Calculations on wurtzite boron phosphide with DFT-LDA (remark: doubtful: it includes the strain energy of another functional's geometry) yield an energy of formation of -0.43 eV per atom. In experiments on BP (cubic, F-43m), the formation enthalpy is -27.6 kcal/mol, or -0.598 eV/atom (298 K).

With HSE06@PBE, we obtain for a sheet of 2H-PbI2 in P-3m1 (2 layers) an ionization potential of 6.68 eV.